DFT results

Within r2SCAN, the SrNiAgGe (100) surface in P4/nmm (slab thickness = 7.9 Å) is found to have a work function of 2.89 eV. The (010) surface of WIrRh in P21/m (4.3 Å film) was studied in PBEsol, where its work function equals 5.09 eV. the FeRhCu$_2$ (100) surface in I$\bar{4}$m2 (slab thickness = 7.3 Å) was studied in PBEsol, where its work function equals 4.73 eV. Within LDA, the rutile-type iridium oxide (100) surface (slab thickness = 11.2 Å) is found to have a work function of 6.38 eV. the Au$_4$Cu$_5$Zn (010) surface in C2/m (slab thickness = 5.8 Å) was studied in PBEsol, where its work function equals 4.87 eV. the ScNbSi (100) surface in P4/nmm (slab thickness = 9.6 Å) was studied in BLYP, where its work function equals 2.81 eV. Within BEEF-vdW, the Ti$_2$Sn (001) surface in I4/mmm (slab thickness = 13.5 Å) is found to have a work function of 3.69 eV. Within PBEsol, the Pd$_{13}$Ni$_2$ (010) surface in P$\bar{1}$ (slab thickness = 12.6 Å) is found to have a work function of 5.01 eV. Within HSE06, the ZrPtGa$_2$ (001) surface in Pnma (slab thickness = 19.7 Å) is found to have a work function of 4.05 eV. Within TM, the InGaAsSb (110) surface in P4mm (slab thickness = 10.8 Å) is found to have a work function of 4.23 eV. Within PBEsol, the (100) surface of LaNb2Al4 in I4/mmm (7.0 Å film) is found to have a work function of 4.27 eV. The (001) surface of Ti8ZnSb2 in C2/m (12.7 Å film) was studied in PBEsol, where its work function equals 3.78 eV. Within r2SCAN+rVV10+SOC, the (11-20) surface of VHfNbC3 in P3m1 (7.8 Å film) is found to have a work function of 3.72 eV. A (110) film of Hf$_2$ZnIn (~8 Å thick, outermost In replaced by Al) was studied in v2-sregTM, where its work function equals 3.95 eV. The (11-20) surface of CaLaPd4Ge2 in P-6m2 (6.5 Å film) was studied in HSE06, where its work function equals 3.47 eV. the MoIr$_2$ (001) surface in I4$_1$/amd (slab thickness = 11.5 Å) was studied in rev-vdW-DF2, where its work function equals 5.32 eV. Within HSE06, the Mg$_3$HfAu$_4$ (110) surface in P4/mmm (slab thickness = 11.4 Å) is found to have a work function of 4.09 eV. Within HSE06, the Y$_5$Ru$_4$Ni (101) surface in P4/mmm (slab thickness = 13.2 Å) is found to have a work function of 3.13 eV. the TiIrPt (10$\bar{1}$0) surface in P6$_3$/mmc (slab thickness = 11.3 Å) was studied in PBEsol, where its work function equals 3.89 eV. the Pt$_3$Ag$_5$ (110) surface in P4/mmm (slab thickness = 9.9 Å) was studied in rMS-RPBEl, where its work function equals 4.56 eV. The (001) surface of Ir2NiO6 in P42/mnm (4.6 Å film) was studied in r2SCAN (remark: doubtful), where its work function equals 5.28 eV. the Pt$_2$Pd$_5$ (001) surface in C2/m (slab thickness = 12.2 Å) was studied in BEEF-vdW, where its work function equals 5.09 eV. The (10$\bar{1}$0) surface plane of BaIrO$_3$ (barium iridate) in P6$_3$mc (slab thickness = 14.8 Å) was studied in r2SCAN, where its work function equals 2.95 eV. Within optB86b-vdW, the Co$_2$ZnGe (110) surface in P4/mmm (slab thickness = 6.0 Å) is found to have a work function of 4.91 eV.